Crystal & Space group & System & Theory & Remark & Result \\
\hline
Be1 Hg2 Te3 & No. 36 & - & DFT-HSE06 & - & calculated bandgap energy 1.22 eV \\
Ag2 As1 Cu1 O4 & No. 1 & H interstitial (H$_\text{i}$) & the study of a defect (r2SCAN, against HSE06's band edges) & - & defect formation energy at mid-gap under the most favorable growth conditions 0.82 eV \\
CoSb3 & Im-3 & (301) surface, no spin & DFT-r2SCAN & may be polar & γ$_{surf}$ 1.04 J/m² \\
LaScSb & I4/mmm & - & DFT-r2SCAN & - & ρ 5.83 g/cm³; ΔE vs. competing phases -16 meV/atom; E$_{coh}$ 4.54 eV/atom; DOS at the Fermi level 0.66 per eV per atom \\